Simulation summary

According to MGGAC, a Lu-on-Mo substitution in A15 Mo3Sn (sublattice concentration 1/24) has a mean density of states in a window of roughly ±0.4 eV centred on EF of 0.534 states/eV per atom. At the r²SCAN+rVV10 level, a Ba-on-Ti substitution in cubic dititanium carbide (Ba doping level: 12.5%) shows a mean density of states in a window of roughly ±0.4 eV centred on EF of 0.622 states/eV per atom. According to HSE06, a neutral vacancy on the Pt sublattice in CaPt4P2 [P42/mnm] (28-atom supercell, elemental reference states) (remark: doubtful: it includes the strain energy of another functional's geometry) has a defect formation energy of 0.77 eV. According to HSE06, Nb4GeC2Sb(11-20) [P-6m2] (d_slab = 6.5 Å) (remark: doubtful: it includes the strain energy of another functional's geometry) has an E_surf of 2.20 J m-2.